First-principles data

ωB97M-V//r2SCAN+rVV10 predicts that AlMe2Cl adsorbed on α-cristobalite SiO2(101) with 4.9 OCH3 per nm² (coverage 0.61 per nm², intact) (remark: not checked against measurements; distant slab atoms move, so it may depend on the cell's size; counts from the monomer, though the vapour can be largely dimers; at best metastable, as a reacted form is lower in r2SCAN+rVV10) has an adsorption energy E_ads (negative = exothermic) of -1.27 eV.
RPBE-D3//r2SCAN+rVV10 predicts that GaMe3 adsorbed on amorphous HfO2 with 6.7 OH per nm² (coverage 0.84 per nm², intact) (remark: not checked against measurements; one small patch, and a learned potential made the glass) has an adsorption energy E_ads (negative = exothermic) of -0.88 eV.
rev-vdW-DF2 gives HCHO adsorbed on bare Ru(0001) (coverage 0.99 per nm², intact) (remark: the same calculation in r2SCAN+rVV10 missed its lab check) an adsorption energy E_ads (negative = exothermic) of -1.39 eV.
rev-vdW-DF2//r2SCAN+rVV10 gives O3 on the bare (111) surface of bixbyite In2O3 (coverage 0.56 per nm², intact) (remark: its spin isn't that in which it was relaxed; at best metastable, as a reacted form is lower in r2SCAN+rVV10) an adsorption energy E_ads (negative = exothermic) of -0.63 eV.
r2SCAN+rVV10 gives hydroxylated monoclinic ZrO2(-111) with 2.3 terminal OH, 2.3 bridging OH and 2.3 H2O per nm², with HfCl4 adsorbed (coverage 0.75 per nm², intact) (remark: not checked against measurements; a bond of the surface opens) an adsorption energy E_ads (negative = exothermic) of -2.91 eV.
RPBE-D3//r2SCAN+rVV10 gives CO on Si(100)-(2×1) where every dimer carries one NH2 on one atom and one H on the other, the NH2 always on the same side of the row (coverage 0.85 per nm², intact) (remark: not checked against measurements; at best metastable, as a reacted form is lower in r2SCAN+rVV10) an adsorption energy E_ads (negative = exothermic) of -0.15 eV.
rev-vdW-DF2 predicts that EtCOOH adsorbed on Co(0001), with a full layer of H in fcc hollows (coverage 1.19 per nm², intact) (remark: not checked against measurements) has an adsorption energy E_ads (negative = exothermic) of -0.37 eV.
r2SCAN+rVV10 predicts that EtOH adsorbed on hydroxylated bixbyite Y2O3(111), with 3.1 bridging OH per nm² (coverage 0.52 per nm², intact) (remark: not checked against measurements; at best metastable, as a reacted form is lower in r2SCAN+rVV10; a bond of the surface opens) has an adsorption energy E_ads (negative = exothermic) of -1.21 eV.
RPBE-D3//r2SCAN+rVV10 gives pyridine adsorbed on β-Si3N4(0001) with 6.0 F and 6.0 NH per nm² (coverage 0.67 per nm², intact) (remark: not checked against measurements) an adsorption energy E_ads (negative = exothermic) of -0.47 eV.
optB88-vdW//rev-vdW-DF2 predicts that CH3CH2CHCH2 on Mo(110) (remark: the same calculation in rev-vdW-DF2 missed its lab check) has an E_ads (negative if bound) of -1.78 eV and a formation energy ΔEf with respect to gaseous CH4 and H2 of 1.66 eV.
rev-vdW-DF2 gives the cyclic surface species cyclo[CH(SiH3)CHCHCHCH] on the mixed cobalt/silicon-terminated CoSi(100) face (remark: this method missed its lab check; some starts fell apart, so it may be short-lived) an E_ads (negative if bound) of -2.11 eV and a ΔE_form with SiH4, CH4 and H2 gases as the energy reference of 3.88 eV.
RPBE-D3//r2SCAN+rVV10 predicts that SiH3(NMe2) adsorbed on fluorinated β-Ga2O3(010), with 2.9 terminal F and 8.7 bridging F per nm² (coverage 0.73 per nm², intact) (remark: not checked against measurements; the surface is metastable, as it has a lower form) has an adsorption energy E_ads (negative = exothermic) of -1.22 eV.
r2SCAN+rVV10//rev-vdW-DF2 predicts that SiClF3 adsorbed on Si-terminated C49-TiSi2(021) (axes a < c < b) (remark: the same calculation in rev-vdW-DF2 missed its lab check) has an E_ads (negative if bound) of -0.27 eV and an E_form using HF, SiH4, HCl and H2 gases as references of -5.24 eV.
r2SCAN+rVV10 gives Sn(NMe2)4 adsorbed on Ge(100)-(2×1), with one Cl on each dimer atom (coverage 0.78 per nm², intact) (remark: not checked against measurements; the gap nearly closes, so it's sensitive to the cell and method; at best metastable, as a reacted form is lower in r2SCAN+rVV10) an adsorption energy E_ads (negative = exothermic) of -0.62 eV.
r2SCAN+rVV10 predicts that SiMe3(NMe2) adsorbed on bare cubic TaN(100), distorted (coverage 0.65 per nm², intact) (remark: this method missed its lab check; the thin slab distorts; the surface is metastable, as it has a lower form; at best metastable, as a reacted form is lower in r2SCAN+rVV10) has an adsorption energy E_ads (negative = exothermic) of -1.42 eV.
optB88-vdW//rev-vdW-DF2 gives CH2CO adsorbed on Cu(111) (remark: the same calculation in rev-vdW-DF2 missed its lab check) an E_ads (negative if bound) of -0.42 eV and a ΔE_form with CH4, H2O and H2 gases as the energy reference of 3.36 eV.
RPBE//rev-vdW-DF2 predicts that CF2CO on Ir(211) (remark: the same calculation in rev-vdW-DF2 missed its lab check) has an E_ads (negative if bound) of -2.12 eV and an E_form using H2O, CH4, HF and H2 gases as references of 4.87 eV.
vdW-DF2 predicts that PH3 adsorbed on bare Ni(111) (coverage 1.20 per nm², intact) (remark: the same calculation in r2SCAN+rVV10 missed its lab check; at best metastable, as a reacted form is lower in r2SCAN+rVV10) has an adsorption energy E_ads (negative = exothermic) of -0.89 eV.
rev-vdW-DF2 gives HCOOH(ads) on CH2CHCH2-precovered Rh(111) with a CH2CHCH2 areal density of 3.0 × 10^14 cm⁻² (1.01 nm² cell) (remark: this method missed its lab check on clean surfaces) an E_ads (negative if bound) of -0.53 eV.
rev-vdW-DF2//r2SCAN+rVV10 gives NEt3 adsorbed on bare monoclinic WO3(001) (coverage 0.92 per nm², intact) an adsorption energy E_ads (negative = exothermic) of -0.56 eV.
rev-vdW-DF2 predicts that CH3CHCH2 adsorbed on Si-terminated NbSi2(10-12) (remark: this method missed its lab check) has an E_ads (negative if bound) of -1.08 eV and a formation energy ΔEf with respect to gaseous CH4 and H2 of 1.75 eV.
r2SCAN+rVV10 predicts that Mo(C6H6)2 adsorbed on TiN(111), with a full layer of O in the places of the next N (coverage 1.08 per nm², intact) (remark: not checked against measurements; an idealized termination) has an adsorption energy E_ads (negative = exothermic) of -1.42 eV.
RPA@PBEsol//r2SCAN+rVV10 gives GaMe3 adsorbed on hydroxylated α-Al2O3(0001), with 15.3 bridging OH per nm² (coverage 0.73 per nm², intact) (remark: not checked against measurements) an adsorption energy E_ads (negative = exothermic) of -0.89 eV.
HSE06-D3//r2SCAN+rVV10 gives AlCl3 adsorbed on fluorinated hexagonal La2O3(0001), with 15.0 F per nm² (coverage 0.83 per nm², intact) (remark: not checked against measurements; one of several forms of this termination; counts from the monomer, though the vapour can be largely dimers; the surface is metastable, as it has a lower form; a bond of the surface opens) an adsorption energy E_ads (negative = exothermic) of -2.66 eV.
r2SCAN+rVV10 predicts that clean RuAl(110) with adsorbed HCOOH (coverage 1.00 per nm², intact) (remark: this method missed its lab check; at best metastable, as a reacted form is lower in r2SCAN+rVV10) has an adsorption energy E_ads (negative = exothermic) of -1.05 eV.
rev-vdW-DF2//r2SCAN+rVV10 predicts that MoF6 on pristine rutile-type TiO2(110) (coverage 0.87 per nm², intact) (remark: not checked against measurements; the gap nearly closes, so it's sensitive to the cell and method; depends on the slab's thickness; at best metastable, as a reacted form is lower in r2SCAN+rVV10) has an adsorption energy E_ads (negative = exothermic) of -0.58 eV.
RPBE//rev-vdW-DF2 predicts that Al(CH3)Br2/Al3Sc(111) with mixed Al/Sc termination (remark: the same calculation in rev-vdW-DF2 missed its lab check; some starts fell apart, so it may be short-lived) has an E_ads (negative if bound) of -0.94 eV and a formation energy referenced to solid Al and gas-phase HBr, CH4 and H2 of -2.36 eV.
optB88-vdW//rev-vdW-DF2 predicts that CH2NH/RhAl(110) with mixed Al/Rh termination (remark: the same calculation in rev-vdW-DF2 missed its lab check) has an E_ads (negative if bound) of -1.33 eV and a ΔE_form with CH4, NH3 and H2 gases as the energy reference of 1.01 eV.